Crystal	Symmetry	System	Functional	Remark	Result
Sb4Se3Te3	Pmn21, #31	(010) in-plane biaxial strain of +0.5%	PET-MAD-S 1.6+D3(BJ) (machine-learned potential)	-	energy relative to the unstrained structure 0.204 meV/atom; mean in-plane normal stress in the tension-positive convention 0.231 GPa
PtNi5	Pmmm, #47	-2% [001] uniaxial strain	PET-OMat-S (machine-learned potential)	-	energy relative to the unstrained structure 3.452 meV/atom; σ_uniaxial (tensile > 0) -4.972 GPa
alpha-silicon nitride	P31c, #159	(0001) in-plane biaxial strain of +1%	GGA-PBE	-	energy relative to the unstrained structure 3.079 meV/atom; mean in-plane normal stress in the tension-positive convention 4.636 GPa
Pb3Ti2SnO9	P4mm, #99	(100) in-plane biaxial strain of -1%	GGA-PBEsol	-	energy relative to the unstrained structure 1.814 meV/atom; mean in-plane normal stress in the tension-positive convention -2.026 GPa
GeBi2Sb2Te7	P-3m1	+1% biaxial strain in the (0001) plane, other dimensions held	rev-vdW-DF2	-	energy relative to the unstrained structure 1.558 meV/atom; mean in-plane normal stress in the tension-positive convention 0.920 GPa
AgPd2AuIn2	P3m1, #156	(11-20) in-plane biaxial strain of +1.6%	PET-OMAD-S (machine-learned potential)	-	energy relative to the unstrained structure 4.552 meV/atom; mean in-plane normal stress in the tension-positive convention 2.554 GPa
Ag6ZnSn	Pmm2, #25	biaxially strained by +2.4% in the (100) plane, cell otherwise fixed	GGA-PBEsol	doubtful	energy relative to the unstrained structure 12.94 meV/atom
InAlN2	P3m1, #156	-1.5% [0001] uniaxial strain	GGA-PBE	-	energy relative to the unstrained structure 2.424 meV/atom; σ_uniaxial (tensile > 0) -3.625 GPa
Hf2Ni2Sn	P4/mbm, #127	+1% axial strain along [001] at fixed cross-section	SevenNet-0 (machine-learned potential)	-	energy relative to the unstrained structure 0.888 meV/atom; σ_uniaxial (tensile > 0) 1.657 GPa
Sc3InN4	R-3m, #166	+1.5% [1-100] uniaxial strain	WC	-	energy relative to the unstrained structure 2.871 meV/atom; σ_uniaxial (tensile > 0) 5.217 GPa
LiAg7	Fm-3m	+0.8% uniaxial strain along [110]	GFN1-xTB (tight binding)	-	energy relative to the unstrained structure 0.197 meV/atom; σ_uniaxial (tensile > 0) 0.433 GPa
GaAl3As4	Cm, #8	+1.5% [001]/[010] shear strain	PET-MAD-S 1.6 (machine-learned potential)	-	energy relative to the unstrained structure 0.568 meV/atom; shear stress 0.567 GPa
hawleyite (cadmium sulfide)	-	(001) in-plane biaxial strain of +3%	Stillinger-Weber (force field)	-	energy relative to the unstrained structure 15.65 meV/atom; mean in-plane normal stress in the tension-positive convention 3.231 GPa
cesium bismuth bromide perovskite	-	+1.5% [1-100] uniaxial strain	PET-MAD-S 1.6 (machine-learned potential)	-	energy relative to the unstrained structure 0.349 meV/atom; σ_uniaxial (tensile > 0) 0.195 GPa
2H delafossite silver indium oxide	-	biaxially strained by -3% in the (0001) plane, cell otherwise fixed	PET-OMAD-S+D3(BJ) (machine-learned potential)	-	energy relative to the unstrained structure 21.61 meV/atom; mean in-plane normal stress in the tension-positive convention -8.595 GPa
TaPO5	C2/c, #15	(100) in-plane biaxial strain of -1.2%	r²SCAN	-	energy relative to the unstrained structure 3.045 meV/atom; mean in-plane normal stress in the tension-positive convention -2.711 GPa
CoNi2Cu	P4mm, #99	(001) in-plane biaxial strain of -3%	GGA-PBE	doubtful	energy relative to the unstrained structure 16.02 meV/atom
Ge3Si3N8	P-6, #174	(11-20) in-plane biaxial strain of +2.4%	GGA-PBE	-	energy relative to the unstrained structure 15.11 meV/atom; mean in-plane normal stress in the tension-positive convention 8.758 GPa
BaCdPF	P4/nmm, #129	(001) in-plane biaxial strain of +1.5%	MACE-MPA-0 (machine-learned potential)	-	energy relative to the unstrained structure 2.592 meV/atom; mean in-plane normal stress in the tension-positive convention 1.159 GPa
ScGe2InTe5	P3m1, #156	(0001) in-plane biaxial strain of -0.5%	GGA-PBE	doubtful: it includes the strain energy of another functional's geometry	energy relative to the unstrained structure -0.484 meV/atom
Ba3HfZr2O9	Cmmm, #65	+1.2% [100]/[001] shear strain	GGA-PBEsol	-	energy relative to the unstrained structure 0.583 meV/atom; shear stress 1.066 GPa
Ni3Sn2Bi2	C2/m, #12	(010) in-plane biaxial strain of -2%	PET-OMat-S (machine-learned potential)	-	energy relative to the unstrained structure 5.365 meV/atom; mean in-plane normal stress in the tension-positive convention -2.272 GPa
Cd3SSeTe	Imm2	+2% biaxial strain in the (001) plane	r2SCAN+D4	-	energy relative to the unstrained structure 2.643 meV/atom; mean in-plane normal stress in the tension-positive convention 0.780 GPa
Si2CN4	Aea2	+3.6% biaxial strain in the (001) plane, other dimensions held	MACE-MPA-0 (machine-learned potential)	-	energy relative to the unstrained structure 47.22 meV/atom; mean in-plane normal stress in the tension-positive convention 14.19 GPa
GaAs (gallium arsenide)	-	+6.75% [110]/[001] shear strain	MACE-MPA-0 (machine-learned potential)	-	energy relative to the unstrained structure 15.33 meV/atom; shear stress 3.061 GPa
SrPbRu2O6	I-42m, #121	biaxially strained by +2% in the (110) plane, cell otherwise fixed	MACE-MPA-0 (machine-learned potential)	-	energy relative to the unstrained structure 10.98 meV/atom; mean in-plane normal stress in the tension-positive convention 6.598 GPa
Pt6GaPb	P4/mmm, #123	(100) in-plane biaxial strain of +1.5%	PET-OMat-S (machine-learned potential)	-	energy relative to the unstrained structure 2.722 meV/atom; mean in-plane normal stress in the tension-positive convention 1.685 GPa
AuInO2	P63/mmc, #194	+1.2% [11-20] uniaxial strain	PET-OMat-S (machine-learned potential)	-	energy relative to the unstrained structure 0.730 meV/atom; σ_uniaxial (tensile > 0) 1.255 GPa
GeSiO4	Cmmm, #65	+3% axial strain along [100] at fixed cross-section	MACE-MPA-0 (machine-learned potential)	-	energy relative to the unstrained structure 11.96 meV/atom; σ_uniaxial (tensile > 0) 13.86 GPa
KNaGeAs2	Ima2, #46	(001) in-plane biaxial strain of -1.5%	GGA-PBE	-	energy relative to the unstrained structure 1.998 meV/atom; mean in-plane normal stress in the tension-positive convention -0.705 GPa
BaHg2As2	I4/mmm, #139	+2.4% axial strain along [110] at fixed cross-section	PET-OMAD-S (machine-learned potential)	-	energy relative to the unstrained structure 2.718 meV/atom; σ_uniaxial (tensile > 0) 1.341 GPa
Al2PAs	Pm	+0.8% uniaxial strain along [010]	GFN1-xTB (tight binding)	-	energy relative to the unstrained structure 0.378 meV/atom; σ_uniaxial (tensile > 0) 0.702 GPa